Computed values

Formula	Space group	Case	Theory	Remark	Result
MgIn2SiO6	R-3, #148	-	optB88-vdW	-	electron effective mass 0.30 electron masses
ordered Ba0.25Sr0.75PtTe	C2/m, #12	uniaxial [010] strain of +0.5%	HISS	-	calculated band gap 0.00 eV
La4Ti3O12	R-3, #148	+1.8% shear deformation between [11-20] and [1-100]	MACE-MPA-0+D3(BJ) (machine-learned potential)	-	energy relative to the unstrained cell 1.061 meV/atom; shear stress 1.543 GPa
SbAlO3	R3m, #160	-	DFT-HSE06	-	calculated band gap 4.29 eV
VWMoPd	P4mm, #99	P4mm ordering, 29% unlike pairs	DFT-HSE06	doubtful: it includes the strain energy of another functional's geometry	energy relative to the I4mm order -26.90 meV/atom
Ti3Ir	Fm-3m, #225	-	DFT-r2SCAN	not the ground state	bulk modulus 167 GPa
CaPbAg4Ge2S8	P222, #16	-	DFT-HSE06	-	density 4.989 g/cm³; mean distance to the nearest neighbour 2.381 Å; lattice constant a 6.822 Å; lattice constant b 7.196 Å; lattice constant c 7.326 Å; mean distance from the Pb site to its 8 nearest neighbours 3.228 Å
ZrTa3Si2C6	P3m1, #156	-	PET-OMAD-S (machine-learned potential)	-	shear modulus (Hill average) 74.62 GPa; Young's modulus (Hill average) 198.7 GPa; elastic constant C11 320.0 GPa; elastic constant C12 126.1 GPa; elastic constant C13 139.4 GPa; elastic constant C33 321.3 GPa
TaTi6	I4/mmm, #139	-	DFT-HSE06	-	density of states within about 0.2 eV of the Fermi level 1.178 states/eV per atom
Pt3Ni3Zn2	Pmmm, #47	-	SevenNet-0 (machine-learned potential)	-	lowest optical phonon at the zone centre (negative if imaginary) 70.10 cm⁻¹
Ba2TlSbO6	Fm-3m	-3% biaxial strain in the (001) plane	r²SCANh	-	calculated band gap 1.39 eV
ordered ZnS0.5Se0.25Te0.25	I-42m, #121	-	DFT-r2SCAN	-	volume 22.4 Å³ per atom